First-principles data

According to MS2, K2AgVS4 (space group Fddd) (remark: doubtful: it includes the strain energy of another functional's geometry) has an E_form of -1.0 eV per atom.
According to DFT-PBE, WMoN2 (space group P3m1) has an E_form of -0.1 eV per atom.
According to DFT-PBEsol, a sheet of WMo2ReS8 (space group Pm) (1 layer) (remark: doubtful: it includes the strain energy of another functional's geometry) has an E_form of -0.8 eV per atom.
At the rev-vdW-DF2 level, a sheet of Sc2Ge2S5 (space group P-3m1) (1 layer) shows an E_form of -1.2 eV per atom.
According to PET-MAD-S 1.6+D3(BJ) (machine-learned potential), WMoS2Se2 (space group Pm) has an E_form of -0.9 eV per atom.
At the DFT-PBEsol level, Ti4Pt4SnPb3 (space group P-43m) shows an E_form of -0.6 eV per atom.
At the SevenNet-l3i5 (machine-learned potential) level, MgSn2O5 (space group Cmcm) shows an E_form of -1.9 eV per atom.
At the MACE-MPA-0 (machine-learned potential) level, La3YTa2Nb2O16 (space group C2) shows an E_form of -3.3 eV per atom.
At the DFT-r2SCAN level, In2Al2As3Sb (space group Pm) (remark: doubtful: it includes the strain energy of another functional's geometry) shows an E_form of -0.4 eV per atom.
According to DFT (LDA), Pt2LiAg3H4 (space group C2) has an E_form of -0.2 eV per atom.
According to DFT-PBE, Hg3SI (space group Pm-3m) has an E_form of 0.0 eV per atom.
According to optB88-vdW, CaAs3 (space group C2/m) has an E_form of -0.6 eV per atom.
At the DFT-r2SCAN level, Zn3Al2Si3N8 (space group Pm) (remark: doubtful: it includes the strain energy of another functional's geometry) shows an E_form of -1.0 eV per atom.
According to r²SCAN+rVV10, NbP (space group I41md) (remark: doubtful: it includes the strain energy of another functional's geometry) has an E_form of -1.1 eV per atom.
At the SevenNet-0 (machine-learned potential) level, BaCd11 (space group I41/amd) shows an E_form of -0.2 eV per atom.
At the DFT-PBE level, Ge2N2O (space group Cmc21) (remark: doubtful: it includes the strain energy of another functional's geometry) shows an E_form of -0.5 eV per atom.
According to DFT-r2SCAN, LuSc5Ta2O14 (space group C2) (remark: doubtful: it includes the strain energy of another functional's geometry) has an E_form of -3.6 eV per atom.
According to DFT-PBE, Zn3SSe2 (space group P3m1) has an E_form of -0.7 eV per atom.
According to DFT-PBEsol, Na2ZnS2 (space group Ibam) has an E_form of -1.0 eV per atom.
At the PBE+D3(BJ) level, Mo3ReS8 (space group Imm2) shows an E_form of -0.9 eV per atom.
When PbF2 (Pnma) is measured, the formation enthalpy is -664 kJ/mol (orthorhombic). At the PET-MAD-S 1.6 (machine-learned potential) level, alpha-PbF2 (space group Pnma) shows an E_form of -2.6 eV per atom.
At the DFT-PBE level, c-BAs shows an E_form of 0.0 eV per atom.
According to DFT-PBE, Sn3CSi8 (space group Cm) (remark: doubtful: it includes the strain energy of another functional's geometry) has an E_form of 0.2 eV per atom.
According to DFT-PBEsol, Ni3Sn2Sb2 (space group C2/m) has an E_form of -0.3 eV per atom.
According to PBE+D3(BJ), a 2D form of PtSTe (space group P3m1) (layer number N = 1) has an E_form of -0.2 eV per atom.
At the SCAN level, SrCaTi2O6 (space group Fm-3m) shows an E_form of -3.5 eV per atom.
According to DFT-PBEsol, GeC2O6 (space group C222) (remark: doubtful: it includes the strain energy of another functional's geometry) has an E_form of -1.0 eV per atom.
According to DFT-PBE, HfTiSi4 (space group Amm2) (remark: doubtful: it includes the strain energy of another functional's geometry) has an E_form of -0.5 eV per atom.
According to DFT-PBE, a sheet of ReSTe (space group R3m) (1 layer) (remark: doubtful: it includes the strain energy of another functional's geometry) has an E_form of 0.0 eV per atom.
Experimentally, NaTl (Fd-3m) has a formation enthalpy of -37.6 kJ/mol, or -0.195 eV/atom (B32). At the PET-MAD-S 1.6 (machine-learned potential) level, Zintl phase NaTl shows an E_form of -0.2 eV per atom.
According to DFT-r2SCAN, Sc2GaAlN4 (space group I-4) (remark: doubtful: it includes the strain energy of another functional's geometry) has an E_form of -1.4 eV per atom.
In experiments on CuI (F-43m), the formation enthalpy is -67.8 kJ/mol (298.15 K). At the DFT (LDA) level, γ-CuI (space group F-43m) (remark: doubtful: it includes the strain energy of another functional's geometry) shows an E_form of -0.4 eV per atom.